Calculated properties

Crystal; Space group; Case; Theory; Remark; ΔE_sub [eV]
indium(II) telluride; Fm-3m, No. 225; germanium substituting for indium (Ge_In), 1 in every 16 substituted; MS-B86bl; doubtful: it includes the strain energy of another functional's geometry; 0.52
CaRh2GaSi; I4mm; Al substituting for Ga, 1 in 5; r²SCAN+D3(BJ); -; -0.03
Ag₆GeSO₈; I4₁/amd, No. 141; lead substituting for silver (Pb_Ag) (4-fold site), 1 in every 12 substituted; DFT-LDA; doubtful: it includes the strain energy of another functional's geometry; -1.48
NbPt5Pd2; I4/mmm; Mo substituting for Nb, 1 in 5; DFT (PBEsol); -; 1.82
CuCoGaO₄; Imma, No. 74; manganese substituting for cobalt (Mn_Co), 1 in every 4 substituted; r²SCAN+rVV10; "not the ground state; doubtful"; -1.84
TaNi6Zn; P4/mmm; Nb substituting for Ta, 1 in 4; DFT (PBEsol); -; 0.28
B2 VRu; -; zinc substituting for vanadium (Zn_V), 1 in every 16 substituted; HSE06 hybrid DFT; doubtful: it includes the strain energy of another functional's geometry; -1.47
NbSn₃S₈; P3m1, No. 156; iodine substituting for sulfur (I_S) (site 3 of 8), 1 in every 24 substituted; rVV10; doubtful: the cells may differ in a second way, such as a distortion that only some of them made, so their differences needn't come from the stated change; 0.37
MAX-phase Ta₂GaC; -; molybdenum substituting for tantalum (Mo_Ta), 1 in every 16 substituted; vdW-DF3-opt1; doubtful: it includes the strain energy of another functional's geometry; 0.80
MgSn₃; I4/mmm, No. 139; bismuth substituting for tin (Bi_Sn) (site 2 of 2), 1 in every 24 substituted; MACE-MPA-0 (machine-learned potential); -; 0.03
half-Heusler ZrPdGe; -; hafnium substituting for zirconium (Hf_Zr), 1 in every 8 substituted; MACE-MPA-0+D3(BJ) (machine-learned potential); -; 0.14
TiCr2; Fd-3m; Li substituting for Ti, 1 in 8; r2SCAN meta-GGA; -; 3.17
Sr3HfV2O9; P-3m1; Bi substituting for V, 1 in 4; DFT (PBEsol); -; 5.37
Ti2Ni3CuAl2; P3m1; Ag substituting for Ni (next to 3 Al, 1 Cu, 3 Ni and 4 Ti), 1 in 12; GAM; doubtful: it includes the strain energy of another functional's geometry; 1.82
Ba2MnO3; C2/c; Sr substituting for Ba (site 2 of 2), 1 in 8; DFT (PBEsol); not the ground state; -0.03
Ti₅Si₄; P4₁2₁2, No. 92; zirconium substituting for titanium (Zr_Ti) (14-fold site), 1 in every 20 substituted; PET-MAD-S 1.6 (machine-learned potential); -; 0.57
Cu2ZnSnS4; I-42m; Zr substituting for Sn, 1 in 4; rev-vdW-DF2; doubtful: it includes the strain energy of another functional's geometry; -2.93
Ta₂RuSi₂; C2/m, No. 12; arsenic substituting for silicon (As_Si), 1 in every 12 substituted; rev-vdW-DF2; doubtful: it includes the strain energy of another functional's geometry; 1.24
B2 PdAl; -; nickel substituting for palladium (Ni_Pd), 1 in every 16 substituted; MS0; doubtful: it includes the strain energy of another functional's geometry; 0.81
Sr₂OI₂; Ibam, No. 72; sulfur substituting for iodine (S_I), 1 in every 12 substituted; DFT (PBEsol); -; 2.07
MgPt₂; I4₁/amd, No. 141; zinc substituting for magnesium (Zn_Mg), 1 in every 8 substituted; HSE06 hybrid DFT; -; 0.77
YPt2Si; Pnma; Al substituting for Si, 1 in 8; MS0; doubtful: it includes the strain energy of another functional's geometry; -0.34
α-Ga2O3; R-3c; Si substituting for Ga, 1 in 16; r²SCAN+D3(BJ); doubtful: it includes the strain energy of another functional's geometry; 0.45
CaScAuSe₃; P2₁/m, No. 11; silver substituting for calcium (Ag_Ca), 1 in every 4 substituted; OFR2; doubtful: it includes the strain energy of another functional's geometry; 4.10
Ru2B3; P63/mmc; Ga substituting for B (6-fold site), 1 in 24; r2SCAN meta-GGA; -; 2.07
chalcopyrite copper thiogallate; -; rhodium substituting for gallium (Rh_Ga), 1 in every 8 substituted; DFT-LDA; doubtful: it includes the strain energy of another functional's geometry; 2.14
Ti₃V₂CrC₆; C2/m, No. 12; scandium substituting for titanium (Sc_Ti) (site 1 of 2), 1 in every 6 substituted; DFT (PBEsol); -; 0.87
Sr2ZrTaO6; P-1; In substituting for Ta, 1 in 4; r2SCAN meta-GGA; -; 1.52
2H-tungsten(IV) selenide; -; tin substituting for selenium (Sn_Se), 1 in every 16 substituted; r²SCAN+D3(BJ); -; 3.31
HgZn₅S₄Te₂; R3, No. 146; antimony substituting for sulfur (Sb_S) (site 1 of 2), 1 in every 8 substituted; DFT (PBEsol); -; 2.23
ScAlN2; P3m1; Sn substituting for Al (site 1 of 2), 1 in 8; DFT-LDA; doubtful: it includes the strain energy of another functional's geometry; 4.58
YAl6; P4/nbm; La substituting for Y, 1 in 4; optB88-vdW; doubtful: it includes the strain energy of another functional's geometry; -0.18